First-principles data

Calculations on the band of the N-H stretch of hydrogen-bonded NH2 bonded to Si (the lower in wavenumber of 2 such; one mode per cell) at the reacting site before the step N-Hf(NH2)(NMe2)2* + NH3 → N-Hf(NH2)2(NMe2)* + HNMe2 (earlier: Hf(NMe2)4 binds at N-H and loses NMe2 as HNMe2, then NH3 replaces the grafted group's NMe2 with NH2, releasing HNMe2) on β-Si₃N₄(0001) (NH₂: 6.0 nm⁻², NH: 6.0 nm⁻²) (1.5 nm² per periodic cell) with r2SCAN+rVV10 (remark: such values missed their lab check in r2SCAN+rVV10; rough for a hydrogen-bonded group) yield a ν_anh (Morse estimate) of 3098 1/cm.
With r2SCAN+rVV10, we obtain for the band of the O-H stretch of hydrogen-bonded OH bonded to Si (the lower in wavenumber of 2 such; one mode per cell) at the reacting site before the step (O)2Hf(NEtMe)2* + H2O → (O)2Hf(NEtMe)(OH)* + HNEtMe (earlier: Hf(NEtMe)4 binds at O-H and loses NEtMe as HNEtMe, then the grafted group loses NEtMe as HNEtMe to another O-H) on amorphous SiO₂ surface model (OH coverage = 4.1 nm⁻²) (1.5 nm² per periodic cell) (remark: such values missed their lab check in r2SCAN+rVV10; one small patch, and a learned potential made the glass; rough for a hydrogen-bonded group) a ν_anh (Morse estimate) of 3242 1/cm.
Calculations on the band of the O-H stretch of hydrogen-bonded OH bonded to In and Zn (one mode per cell) at the reacting site before the step O-H* + O-SiH2(NHtBu)* → (O)2SiH2* + tBuNH2 (earlier: SiH2(NHtBu)2 binds at O-H and loses NHtBu as tBuNH2) on amorphous InGaZnO4 with 6.9 OH per nm² (1.2 nm² cell) with r2SCAN+rVV10 (remark: such values missed their lab check in r2SCAN+rVV10; one small patch, and a learned potential made the glass; rough for a hydrogen-bonded group) yield a ν_anh (Morse estimate) of 3449 1/cm.